Simulation summary

Calculations on a neutral Rh-on-Pt antisite in W3Mo3RhPt (space group P-4m2) (32-atom cell, from the pure elements) with r²SCAN yield a formation energy E_f of 0.70 eV.

With MACE-MPA-0 (machine-learned potential), we obtain for a B-on-Zn substitution in zinc gallium aluminum sulfide ZnGaAlS4 (space group #82) (site fraction 1/5) an energy of substitution of 2.13 eV.